Calculated properties

With r2SCAN+U+rVV10, we obtain for CrWO2Cl4 in #12 (remark: the magnetic order is undecided) a maximum local moment m_max of 2.36 Bohr magnetons, a μ_0M_s of 0.31 T and an energetic preference for ferromagnetism over the lowest-lying alternative ordering of 0.0 meV per magnetic atom.
With r2SCAN+U, we obtain for La2NiO5 in #11 a maximum local moment m_max of 1.16 Bohr magnetons, a μ_0M_s of 0.00 T and an energetic preference for ferromagnetism over the lowest-lying alternative ordering of -10 meV per magnetic atom.
With r2SCAN+U, we obtain for Ni2InGaO5 in Pbam a maximum local moment m_max of 1.69 Bohr magnetons, a μ_0M_s of 0.00 T and an energetic preference for ferromagnetism over the lowest-lying alternative ordering of -5 meV per magnetic atom.
With r²SCAN, we obtain for MnIr3O8 in #71 (remark: the magnetic order is undecided) a maximum local moment m_max of 2.46 Bohr magnetons, a μ_0M_s of 0.20 T, a modulus of the electron spin polarization P(E_F) of 45 % and an energetic preference for ferromagnetism over the lowest-lying alternative ordering of -1.1 meV per magnetic atom.